DFT results

Calculations on Co3Ni2 (space group R-3m, rhombohedral) with r2SCAN meta-GGA yield a density of states N(E) averaged over approximately EF ± 0.2 eV of 0.911 states/eV per atom, a spin polarization near the Fermi level of -71.11 % and a largest local magnetic moment (spin contribution) of 1.941 Bohr magnetons.
With r2SCAN meta-GGA, we obtain for InZrN2 (space group P4/mmm, tetragonal) a density of states N(E) averaged over approximately EF ± 0.2 eV of 0.277 states/eV per atom, a ⟨vF⟩ of 7.998 10⁵ m/s, a GH of 84.32 GPa, a Young's modulus (Voigt–Reuss–Hill average) of 221.7 GPa, an elastic stiffness c11 of 355.6 GPa and an elastic stiffness c12 of 124.6 GPa.
Calculations on LiNbPt2 (space group P4/mmm) (-1% biaxial strain in the (001) plane) with HSE06 hybrid DFT yield a density of states N(E) averaged over approximately EF ± 0.2 eV of 0.400 states/eV per atom.
With r2SCAN+rVV10, we obtain for TiVCSi (space group P-3m1, trigonal) (under uniaxial strain of -2.4% in the [0001] direction) a density of states N(E) averaged over approximately EF ± 0.2 eV of 0.429 states/eV per atom, a strain energy per atom of 6.309 meV atom⁻¹ and a σ_uniaxial (tensile > 0) of -7.178 GPa.
With PBEsol+SOC, we obtain for ordered HfSi0.5Ge0.5 (space group Fm-3m, cubic) (at 12 GPa) a density of states N(E) averaged over approximately EF ± 0.2 eV of 1.039 states/eV per atom and a ⟨vF⟩ of 3.489 10⁵ m/s.
With DFT (PBEsol), we obtain for SrMgZrVO6 (space group F-43m, cubic) a density of states N(E) averaged over approximately EF ± 0.2 eV of 0.281 states/eV per atom, a spin polarization near the Fermi level of 81.41 % and a largest local magnetic moment (spin contribution) of 0.665 Bohr magnetons.
With r2SCAN meta-GGA, we obtain for TiNi3 (space group Pmmn, orthorhombic) a density of states N(E) averaged over approximately EF ± 0.2 eV of 0.465 states/eV per atom and a relative energy vs. the P63/mmc polymorph of 58.74 meV atom⁻¹.
Calculations on DyHgPb (space group F-43m, cubic) with HSE06 hybrid DFT (remark: doubtful: the cells may be in different spin or electronic states, so their differences needn't come from the stated change) yield a density of states N(E) averaged over approximately EF ± 0.2 eV of 2.149 states/eV per atom, a spin polarization near the Fermi level of -91.48 % and a largest local magnetic moment (spin contribution) of 4.204 Bohr magnetons.
Calculations on Mn3Fe2Co2 (space group R3m, rhombohedral) with DFT-LDA yield a density of states N(E) averaged over approximately EF ± 0.2 eV of 1.499 states/eV per atom.
With r2SCAN meta-GGA, we obtain for Mn4Fe3Ni (space group Fmmm, orthorhombic) a density of states N(E) averaged over approximately EF ± 0.2 eV of 0.601 states/eV per atom, a spin polarization near the Fermi level of 24.91 % and a largest local magnetic moment (spin contribution) of 3.025 Bohr magnetons.
Calculations on Hf3Pd2Al3 (space group P-62m, hexagonal) (constrained to the Hf3Pd2In3 lattice) with DFT (PBEsol) yield a density of states N(E) averaged over approximately EF ± 0.2 eV of 0.613 states/eV per atom.
With DFT (PBEsol), we obtain for Os4Rh5 (space group I4/mmm, tetragonal) (constrained to the Os4Pt5 lattice) a density of states N(E) averaged over approximately EF ± 0.2 eV of 0.880 states/eV per atom, a GH of 170.8 GPa, a Young's modulus (Voigt–Reuss–Hill average) of 416.7 GPa, an elastic stiffness c11 of 472.0 GPa, an elastic stiffness c12 of 103.4 GPa and an elastic stiffness c13 of 160.8 GPa.